Computed values

Within DFT (r2SCAN), a neutral V_Ag center (9-fold site) in Ca3Ag4Al7 (P-1, #2) (28-atom simulation cell) is found to have a mean outward NN displacement Δr around the defect of 0.009 Å and a max. displacement of host atoms of 0.239 Å. Within DFT (r2SCAN), a neutral Ti_Ru center (next to 1 Ga, 6 Ru and 7 Ti) in Ti2Ru3Ga (P-3m1, #164) (36-atom simulation cell) (remark: doubtful: the result may have an error that comes from the set-up or the analysis) is found to have a mean outward NN displacement Δr around the defect of 0.020 Å. A neutral Sc-on-Al antisite in Sc2InAlN4 (P4/mmm) (32-atom cell) was studied in DFT (r2SCAN), where its mean outward NN displacement Δr around the defect equals 0.077 Å and its max. displacement of host atoms equals 0.110 Å. A neutral V_Pb center in LiZrRhPb (F-43m, #216) (32-atom simulation cell) was studied in DFT (r2SCAN), where its mean outward NN displacement Δr around the defect equals -0.114 Å and its max. displacement of host atoms equals 0.235 Å. A neutral V_Mo center (site 2 of 4) in NbMo15 (Pm-3m, #221) (32-atom simulation cell) was studied in DFT (r2SCAN), where its mean outward NN displacement Δr around the defect equals -0.015 Å and its max. displacement of host atoms equals 0.035 Å. A neutral V_Ru center (14-fold site) in Ru3IrCu2Al6 (P4/mmm, #123) (48-atom simulation cell) was studied in DFT (r2SCAN), where its mean outward NN displacement Δr around the defect equals -0.003 Å and its max. displacement of host atoms equals 0.048 Å. A neutral Hf-on-Nb antisite in HfNbAu (P4/nmm) (24-atom cell) was studied in DFT (r2SCAN), where its mean outward NN displacement Δr around the defect equals 0.023 Å and its max. displacement of host atoms equals 0.064 Å. Within DFT (r2SCAN), a neutral S vacancy (site 2 of 3) in Zn6S3Se2Te (P3m1) (36-atom cell) is found to have a mean outward NN displacement Δr around the defect of -0.255 Å and a max. displacement of host atoms of 0.812 Å. A neutral Sr-on-Ca antisite (next to 2 Ba and 6 Sr) in Ba2Sr2Ca3 (R-3m) (28-atom cell) was studied in DFT (r2SCAN), where its mean outward NN displacement Δr around the defect equals 0.060 Å and its max. displacement of host atoms equals 0.063 Å. Within DFT-PBEsol, a neutral Mo_Fe center (site 2 of 4) in Mo3RuFe8 (P3m1, #156) (36-atom simulation cell) is found to have a mean outward NN displacement Δr around the defect of 0.066 Å and a max. displacement of host atoms of 0.088 Å. Within DFT (r2SCAN), a neutral V_As center (next to 4 Ga) in Ga4BAs5 (I-4, #82) (40-atom simulation cell) is found to have a mean outward NN displacement Δr around the defect of -0.317 Å and a max. displacement of host atoms of 0.339 Å. A neutral Rh vacancy (site 1 of 2) in Rh3PtTe8 (C2/m) (36-atom cell) was studied in DFT (r2SCAN), where its mean outward NN displacement Δr around the defect equals -0.050 Å and its max. displacement of host atoms equals 0.358 Å.